Crystal & Space group & System & Method & Remark & Result \\
\hline
W_6/m-HfO2(-111) with 2.3 terminal OH/nm² and 2.3 bridging OH/nm² & - & non-reacted adsorption configuration & r²SCAN+rVV10 & this method missed its lab check; rests on an intact structure that is metastable against reacting with the surface; a lower structure may have been missed; the flat form isn't level & energy of the heaped or upright form relative to the flat-lying form -2.90 eV \\
molybdenum phosphide MoP & P-6m2 & vacancy-assisted Ag migration, Mo-site substitutional–vacancy pair, vacancy also on the Mo site & RPBE on r²SCAN geometries & the same calculation in r2SCAN missed its lab check; a structure wasn't relaxed in its final electronic state & extrinsic diffusion activation energy (fixed vacancy concentration) 3.49 eV \\
added calcium atom in borosilicate glass with B:Si = 4:15 & - & charge 0 e, most stable site in each amorphous cell, cell-averaged & PBEsol on r²SCAN geometries & not checked against measurements; the glass is a bond-switching model & incorporation energy with respect to bulk Ca -0.97 eV; formation energy with μ_Ca set to the energy of an isolated Ca atom -3.07 eV \\
α-Al2O3 & R-3c & (Ga_Al + Cl_O) complex, net charge -1 e & r2SCAN meta-GGA & - & Bader charge of one O atom 4.3 Å from the defect center -1.67 e; Bader charge of one O atom 5.0 Å from the defect center -1.67 e \\
the gas-phase abstraction Sn(CH3)4 + O → Sn(CH2)(CH3)3 + OH & - & - & transition-state theory with Eckart tunneling on PW6B95-D3(BJ)//ωB97X-D3(BJ) & - & log₁₀[k_∞(100 °C)/(cm³ molec⁻¹ s⁻¹)] -12.1; log₁₀[k_∞(200 °C)/(cm³ molec⁻¹ s⁻¹)] -11.9; log₁₀[k_∞(300 °C)/(cm³ molec⁻¹ s⁻¹)] -11.8; log₁₀[k_∞(400 °C)/(cm³ molec⁻¹ s⁻¹)] -11.6 \\
zinc-blende GaAs & F-43m & As on Ga's site next to a vacancy of Ga, charge -2, spin 1/2, about Cs symmetry, nucleus: As with 3 Ga at 2.43 to 2.44 Å, 7.84 Å from the atom with the most spin & HSE06 hybrid DFT & the isotropic part lacks core polarization; in a test radical the isotropic part was over 25% off the all-electron value & ⁷⁵As principal hyperfine coupling constant of smallest magnitude 84.7 MHz; ⁷⁵As principal hyperfine coupling constant of intermediate magnitude 86.4 MHz; ⁷⁵As A-tensor principal value A_3 (ordered by increasing magnitude) 98.3 MHz \\
C-type Y2O3 & - & (Si_Y + Al_Y) complex, most stable configuration of each charge state & HSE06 hybrid DFT & its two charges lie on unlike sites or axes; not checked against measurements & (+1/-1) charge transition level above the VBM at -1.5% hydrostatic volume change 4.937 eV; (+1/-1) charge transition level above the VBM at +1.5% hydrostatic volume change 4.699 eV; defect level (+1/-1) above E_v with -2% biaxial strain in the (001) plane, in the energetically preferred orientation 5.010 eV; defect level (+1/-1) above E_v with +2% biaxial strain in the (001) plane, in the energetically preferred orientation 4.629 eV; defect level E(+1/-1) − E_v in the most stable orientation, uniaxially stressed along [110] to -1% strain 4.868 eV; defect level E(+1/-1) − E_v in the most stable orientation, uniaxially stressed along [110] to +1% strain 4.795 eV \\
wurtzite AlN & P6_3mc & (Vac_Al + Zr_Al) complex, charge 0, spin 1, about Cs symmetry, nucleus: N with 2 Al at 1.81 Å and 1 Zr at 1.95 Å, 3.31 Å from the atom with the most spin & r²SCAN on HSE06 geometries & - & ¹⁴N quadrupole coupling constant e²qQ/h -1.30 MHz; net unpaired spin inside the atomic Voronoi polyhedron 0.053 electrons \\
encounter complex for gas-phase conversion of ZrCl4 and Ga(CH3)3 into Zr(CH3)Cl3 and Ga(CH3)2Cl by ligand exchange & - & singlet state & ωB97M-V//ωB97X-D3(BJ) & not checked against measurements & relative enthalpy at 298 K (vs. separated reactants) -38.4 kJ mol⁻¹ \\
the reactant complex of the gas-phase ligand exchange TiH2F2 + BH3 → TiH3F + BH2F & - & singlet & ωB97X-D3(BJ) & - & MBO(H–B) for the additional bond between reactants 1 and 2 0.64; q_Hirshfeld (first reactant fragment) 0.10 e \\
α-cristobalite SiO2(101) in reconstructed form, with surface NH2, after F substitution of 4.9 NH2 per nm² & - & cell area 1.63 nm² & r²SCAN+rVV10 & a rebuilt layer, which a real surface needn't reach; the surface is metastable, as it has a lower form & initial mean Bader charge of surface Si later bonded to 1 added F 3.34 e; Q_Bader (mean, after modification) of surface Si bonded to 1 added F 3.37 e; ⟨d(Si–O)⟩ of the intact back bonds before modification for surface Si bonded to 1 of the added F atoms 1.619 angstrom; mean bond distance from surface Si carrying 1 added F to its back-bonded O neighbors, intact bonds, after modification 1.608 angstrom \\
Al-terminated Ni2Al3(10-11) with an adlayer of CHC & - & A = 1.21 nm² & optB88-vdW//rev-vdW-DF2 & not checked against measurements; the surface itself rearranges; at best metastable in rev-vdW-DF2 & adlayer formation energy per adsorbate at 9.1/nm², with gaseous CH4 and H2 as reference states 3.45 eV; adlayer formation energy per adsorbate at 10.8/nm², with gaseous CH4 and H2 as reference states 3.72 eV \\
single oxygen vacancy near the interface between (100)-oriented orthorhombic HfO2 and the amorphous Al2O3 beneath it & - & site in the amorphous Al2O3 film, 0.1 Å off interface 2, bonds to 2 aluminum and 2 hafnium & HSE06 hybrid DFT & one site in one model & total spin magnetic moment (q = +1) 1 μB; minimum Al-Hf distance across the vacancy (q = +1) 3.03 angstrom; largest Hirshfeld atomic magnetic moment, on Al, in charge state +1 0.25 μB \\
amorphous indium gallium zinc oxide with an atomic ratio of In:Ga:Zn = 1:1:4 & - & Zn atom (neighbours O at 1.92, 2.00 and 2.02 Å; H at 1.67 Å; nearest metal Zn at 2.86 Å; 1.67 Å from the defect) at interstitial H (charge -1; as H on metal; nearest metals Zn at 1.7 Å, In at 2.0 Å, Zn at 2.8 Å, In at 3.3 Å and Zn at 3.4 Å) & r2SCAN meta-GGA & not checked against measurements; a learned potential made the glass; usually not the lowest form at this charge; without the cell's charged background, about 0.2 eV higher per unit of positive charge; with the core hole its sign may differ & initial-state zinc 1s core-electron binding energy minus its mean value in the film without defects 0.53 eV; initial-state contribution to the Zn 1s binding energy shift, referenced to the same atom with no defect present -0.02 eV \\
water-induced Ti–O bond scission in aqueous Ti(OH)3-OTi(OH)3 (a molecular model of TiO2) & - & hydrolysis in pure water, 3 additional explicit water molecules & LC-ωPBE-D3(BJ)/SMD//B3LYP-D4 & this method missed its lab check; the metal has fewer neighbors than in many solids, so may react far more easily than its film; the metal may hold too few waters; ωB97M-V's barriers on metals are below measured ones; forms with a further bridge, which can be much lower, were left out & largest free energy barrier at 25 °C measured from the reactants or any preceding minimum 39.2 kJ mol⁻¹; log10 of the Eyring rate constant per bond (s⁻¹) in pure water at 25 °C 5.9 \\
reaction CuCl* + Al* → AlCl* + Cu* on Al/Cu-terminated θ-CuAl2(101) & - & - & r²SCAN+rVV10//rev-vdW-DF2 & the same calculation in rev-vdW-DF2 missed its lab check & activation barrier with respect to the separately adsorbed reactants 0.62 eV \\